First-principles data

Ti6CrMn2Ir3 (Cmmm) by GGA-PBEsol → formation energy per atom -0.66 eV/atom
OPoSr2 (#129) by GGA-PBEsol → formation energy per atom -2.16 eV/atom
Se3V2 (#12) by rVV10 → formation energy per atom -0.64 eV/atom
BeZnGe2As4 (C2) by GGA-PBEsol → formation energy per atom -0.13 eV/atom
CoCuPt (#107) by DFT-LDA (remark: doubtful: it includes the strain energy of another functional's geometry) → formation energy per atom 0.03 eV/atom
Mg2Sc2Zr (#139) by r²SCAN → formation energy per atom -0.06 eV/atom
Ta5Ti3C8 (R3m) by r2SCAN+SOC (remark: doubtful: it includes the strain energy of another functional's geometry) → formation energy per atom -0.88 eV/atom
ClFRb (#139) by rSCAN (remark: doubtful: it includes the strain energy of another functional's geometry) → formation energy per atom -1.99 eV/atom
Fe2HfSe4Ti5Zr6 (#8) by AM05 (remark: doubtful: it includes the strain energy of another functional's geometry) → formation energy per atom -0.68 eV/atom
GaZnZr4 (#124) by r²SCAN → formation energy per atom -0.36 eV/atom
AsHf6Sb2 (#189) by r2SCAN+SOC (remark: doubtful: it includes the strain energy of another functional's geometry) → formation energy per atom -0.63 eV/atom
CsRbO (R3m) by r²SCAN (remark: doubtful: it relaxed to a cell whose proportions differ from the given one's by over 8%) → formation energy per atom -1.10 eV/atom
HfMgSc2 (#166) by GGA-PBEsol → formation energy per atom 0.01 eV/atom
AuAg8 (I4/mmm) by GAM (remark: doubtful: it includes the strain energy of another functional's geometry) → formation energy per atom 0.03 eV/atom
Rb3K2LiBi2 (R-3m) by TPSS → formation energy per atom -0.41 eV/atom
NbP2Ta (#7) by SevenNet-l3i5+D3(BJ) (machine-learned potential) → formation energy per atom -1.05 eV/atom